Simulation summary

crystal	space group	case	functional	remark	result
Ti	No. 194	point defect $\mathrm{Cr_{i}}$	r2SCAN	-	Cr site moment, m(Cr) 0 Bohr magnetons; relaxation volume 13.6 Å3; d$_{min}$(Cr-Ti) 1.93 Å
clean Ir(111)	-	loss peak (mostly the antisymmetric C-H stretch of CH3 bonded to C) in the infrared difference spectrum (after less before, reacting groups only, field normal to the surface, 20 cm-1 line width) of the step ZnEt* → Zn* + Et* (earlier: ZnEt2 dissociates at its bond to Et), computational cell 1.0 nm² in area	r²SCAN+rVV10	not checked against measurements; noisy force constants; the product may have lower forms	integrated IR intensity of a single line as high as the loss peak, per cell 14 km/mol
F interstitial defect in amorphous InGaZnO$_4$	-	site-averaged	DD-PBE0 + transition-state theory with r²SCAN prefactors	a learned potential made the glass; not checked against measurements; a lower hop is often missed; one hop doesn't show how mobile it is	log10 of the lowest-barrier hop rate per second, charge -1, F moving to another site, at 100 °C -2.0; log10 of the lowest-barrier hop rate per second, charge -1, F moving to another site, at 250 °C 2.2; log10 of the lowest-barrier hop rate per second, charge -1, F moving to another site, at 400 °C 4.6
bare GaAs(110) surface	-	adsorbed product of the step H2S → SH* + H* (H2S dissociates at a bond to H), adsorbed at an areal density of 0.74/nm²	r²SCAN on r²SCAN+rVV10 geometries	the product may have lower forms	adsorbate-induced vacuum level shift relative to the adsorbate-free surface 0.22 eV
SiCl4 adsorbed on Si-terminated PtSi(011) (axes b < a < c) precovered with 3.8 PF3 per nm²	-	slab area 1.58 × 10⁻¹⁴ cm² per cell	rev-vdW-DF2	the layer has a lower arrangement that the search missed	r$_{max}$(Cl–Si), adsorbate-internal bonds 2.04 Å
amorphous InGaZnO_x (In/Ga/Zn molar ratio 2/1/3)	-	O atom (bonded to 3 Zn; 3.56 Å from the defect) at interstitial H (charge +1; as a hydroxyl; nearest metals Zn at 2.2 Å, Zn at 2.4 Å, Zn at 2.4 Å, Zn at 2.5 Å and Zn at 3.2 Å)	r2SCAN	such values missed their lab check; a learned potential made the glass; includes a lasting rearrangement of the glass	¹⁷O quadrupolar coupling constant C_Q 4.66 MHz; asymmetry parameter η of the electric field gradient tensor 0.50
4H-SiC	No. 186	$\mathrm{Ga_{Si}}$-$\mathrm{Ti_{Si}}$, 4H polytype, charge 0, spin 1/2, on the hexagonal site of Si and the quasi-cubic site of Si, about Cs symmetry, nucleus: Si with 4 C at 1.85 to 1.90 Å, 1.85 Å from the atom with the most spin, mean of 2 alike	HSE06	probably depends on the cell's size	net spin within the atom's Voronoi cell 0.000 electrons; s contribution to the site's PAW-sphere spin magnetisation -0.002 electrons; PAW-sphere p spin population of the atom -0.003 electrons; N$_d$↑ − N$_d$↓ in the atom's PAW sphere 0.004 electrons
amorphous oxide of In and Ga in the atomic ratio 2:1	-	O atom (bonded to 3 In and 1 Ga; 3.99 Å from the defect) (the higher in shift of 2 such) at interstitial H (charge -1; as H on metal; nearest metals Ga at 1.6 Å, In at 2.5 Å, In at 2.8 Å, In at 3.0 Å and Ga at 3.2 Å)	r2SCAN	not checked against measurements; a learned potential made the glass; usually not the lowest form at this charge; without the cell's charged background, about 0.2 eV higher per unit of positive charge; with the core hole its sign may differ	O 1s binding energy shift without final-state effects, relative to the O average in the defect-free film 0.12 eV; defect-induced initial-state shift in the O 1s binding energy of the same atom -0.06 eV
clean Ru(0001)	-	band of the antisymmetric C-H stretch of CH3 bonded to N (2 modes per cell) at the reacting site after the step NMe2* → NMe* + CH3* (earlier: NMe2 is adsorbed alone), computational cell 1.0 nm² in area	PBEsol	the product may have lower forms	average length of the stretching bonds 1.105 Å
(101) surface of α-cristobalite SiO$_2$ with 4.9 Q³ silanols/nm²	-	band of the bend of OH bonded to La and Si (the 3rd highest in wavenumber of 3 such; one mode per cell) at the reacting site after the step La-O-H* + HfCl4 → La-O-HfCl3* + HCl (earlier: LaCp3 binds at O-H and loses Cp as CpH, then H2O replaces the grafted group's Cp with OH, releasing CpH (twice)), computational cell 1.6 nm² in area	r²SCAN+rVV10	such values missed their lab check in r2SCAN+rVV10; the product may have lower forms	harmonic frequency 787 cm⁻¹; harmonic frequency with H replaced by D 567 cm⁻¹
the gas-phase ligand exchange SnHCl + BH3 → SnH2 + BH2Cl	-	-	r²SCAN-D4//ωB97X-D3(BJ)	not checked against measurements	enthalpy of reaction at 298 K 37.1 kJ mol⁻¹
Hf(NEtMe)4 adsorbed on bare In0.5Ga0.5As(110)	-	molecular adsorbate, areal density 0.51 nm⁻²	ωB97M-V//r²SCAN+rVV10	the same calculation in r2SCAN+rVV10 missed its lab check; the alloy is an ordered stand-in	ΔE$_{ads}$ (negative means binding) -2.08 eV
amorphous In-Ga-Zn oxide (In:Ga:Zn = 1:4:1)	-	O atom (bonded to 4 Ga at 1.94 to 2.01 Å), defect-free, quenched sample 7	r²SCAN with semicore states	such values missed their lab check; a learned potential made the glass	¹⁷O quadrupolar coupling constant C_Q -1.55 MHz
gaseous RhBr4	-	name: rhodium tetrabromide	G0W0@ωB97X-D3(BJ)//ωB97X-D3(BJ)	not checked against measurements	E$_B$ of occupied level 1 (numbered from the HOMO, degenerate levels grouped) 9.7 eV; E$_B$ of occupied level 2 (numbered from the HOMO, degenerate levels grouped) 10.0 eV; E$_B$ of occupied level 3 (numbered from the HOMO, degenerate levels grouped) 10.2 eV; E$_B$ of occupied level 4 (numbered from the HOMO, degenerate levels grouped) 10.5 eV; E$_B$ of occupied level 5 (numbered from the HOMO, degenerate levels grouped) 10.7 eV; E$_B$ of occupied level 6 (numbered from the HOMO, degenerate levels grouped) 10.7 eV
CF$_3$C(O)CHC(CF)O on Al/Cu-terminated η2-CuAl(001) (axis setting b < c < a)	-	-	RPBE//rev-vdW-DF2	the same calculation in rev-vdW-DF2 missed its lab check	E$_f$ (vs. H$_2$O(g), CH$_4$(g), HF(g), H$_2$(g)) 9.37 eV
gaseous LiCl	-	name: lithium chloride	binary-encounter-Bethe (BEB) theory on G0W0 levels//ωB97X-D3(BJ)	not checked against measurements	total electron-impact ionization cross section at 70 eV 6.35 Å²; total electron-impact ionization cross section at 100 eV 5.83 Å²; total electron-impact ionization cross section at 200 eV 4.28 Å²; total electron-impact ionization cross section at 500 eV 2.37 Å²; total electron-impact ionization cross section at 1000 eV 1.40 Å²
diamond (C)	-	$\mathrm{V_{C}}$-$\mathrm{V_{C}}$, charge -1, spin 1/2, about Cs symmetry, nucleus: C with 3 C at 1.49 to 1.51 Å, 3.04 Å from the atom with the most spin, mean of 2 alike	PBEsol on HSE06 geometries	may be spin-contaminated	isotropic HFCC for ¹³C -98.1 MHz; dipolar ¹³C hyperfine coupling constant T (A∥ = a$_{iso}$ + 2T) -26.3 MHz; net spin within the atom's Voronoi cell -0.246 electrons
monoclinic ZrO$_2$	-	$\mathrm{Ga_{Zr}}$-$\mathrm{V_{O}}$, most stable configuration of each charge state	DD-r²SCAN	the supercell may bias an open shell's anisotropy; not checked against measurements	lowest of the three principal elastic dipole components, charge +2, Fermi level pinned to the VBM (positive = lattice dilation) -10.7 eV; second-largest principal value of the elastic dipole tensor P$_{ij}$ at q = +2 with the Fermi level at the valence band edge (positive sign for expansion) -3.8 eV; largest principal value of the elastic dipole tensor in charge state +2 with the Fermi level at the VBM (positive for lattice expansion) 2.9 eV
α-Al$_2$O$_3$	No. 167	point defect $\mathrm{W_{Al}}$, total magnetic moment 1 μB for q = -2 and 0 μB for q = -3	DD-r²SCAN	one charge is never the lowest (negative U); one vibration describes it poorly; a lower state was found; such values missed their lab check	S (q = -2, from the q = -3 geometry) 43; effective phonon energy at charge -2, -2/-3 configuration coordinate 37 meV; S (q = -3, from the q = -2 geometry) 36; effective phonon energy at charge -3, -2/-3 configuration coordinate 38 meV; full width at half maximum of the emission band at 0 K for hole capture at charge -3 0.57 eV
a-In-W-O (In:W = 5:1) containing an H_i defect	-	model 1 (165 atoms/cell)	HISS	a learned potential made the glass; not checked against measurements	E$_{CBM}$ − ε(+1/-1) for the lowest-energy site at each q (hydride only at q = -1) -0.37 eV; defect level +1/-1 below E$_C$ (positive = below the CBM), with each charge state at its minimum-energy site 0.01 eV
polar orthorhombic (Pca21) HfO2 with Ti on 6.25% of the cation sites	-	(001) film at +2% biaxial strain, one quasi-random Hf30Ti2O64 cell, lowest unconstrained path found for polarization reversal in 32 formula units	LDA	not checked against measurements; the path passes a structure below both polar states; its saddle is one of uniform reversal	polarization switching barrier 10.8 meV per formula unit
gas-phase ligand exchange PtH(CH$_3$)(cod) + AlH$_3$ → PtH$_2$(cod) + AlH$_2$(CH$_3$)	-	cod: 1,5-cyclooctadiene	r²SCAN-D4 on a saddle from the learned potential OrbMol-v2	not checked against measurements; DFT didn't confirm this saddle	saddle-point electronic energy relative to the reactant asymptote on the singlet PES (step 2 of 2) -97.0 kJ mol⁻¹
gaseous LaCp2(SH)⁻	-	doublet, anion of: bis(cyclopentadienyl)(sulfanyl)lanthanum	ωB97X-D3(BJ)	-	highest Hirshfeld spin population on one cyclopentadienyl ligand 0.11; SH Hirshfeld spin population 0.01
wurtzite ZnO	-	point defect $\mathrm{Cr_{Zn}}$, 1 × 10^20 defects per cm^3, each with charge +1 and 3 unpaired electrons, no scattering by free carriers, mean over crystal directions	PBEsol (partly with r²SCAN force constants) + T-matrix and Boltzmann transport	the same calculation in r2SCAN missed its lab check on dopants that give free carriers; the defect's scattering is probably a little low; leaves out scattering by the defect's spin or reorientation; the force constants are rough; sensitive to a small gap between the defect's levels	lattice thermal conductivity κ$_L$ at 300 K for a boundary mean free path of 20 nm 8.40 W/mK; lattice thermal conductivity κ$_L$ at 300 K for a boundary mean free path of 100 nm 14.4 W/mK; lattice thermal conductivity κ$_L$ at 300 K for a boundary mean free path of 1000 nm 21.3 W/mK